tetragonal NdRh₂B₂C in #139 by r2SCAN -> nearest neighbours (B–C) 1.50 Å, nearest neighbours (Rh–B) 2.20 Å, nearest neighbours (Nd–C) 2.72 Å
trigonal dibarium nitride (Ba₂N) in #164 by r²SCAN+rVV10 -> nearest neighbours (Ba–N) 2.74 Å
rhombohedral Mn₃V(PO₄)₆ in #146 by r2SCAN -> nearest neighbours (P–O) 1.52 Å, nearest neighbours (V–O) 1.83 Å, nearest neighbours (Mn–O) 1.86 Å
tetragonal Ca₆MoO₈ in #139 by r²SCAN+U -> nearest neighbours (Mo–O) 2.05 Å, nearest neighbours (Ca–O) 2.36 Å
orthorhombic Sr₂CaN in #71 by r²SCAN+rVV10 -> nearest neighbours (Ca–N) 2.48 Å, nearest neighbours (Sr–N) 2.62 Å
monoclinic Y₅HfN₆ in #12 by r2SCAN -> nearest neighbours (Hf–N) 2.30 Å, nearest neighbours (Y–N) 2.40 Å
monoclinic Ni₅O₆ in #12 by r2SCAN -> nearest neighbours (Ni–O) 1.87 Å
trigonal La₆Co₂Ni in #162 by r²SCAN+rVV10 -> nearest neighbours (La–Co) 2.74 Å, nearest neighbours (La–Ni) 2.81 Å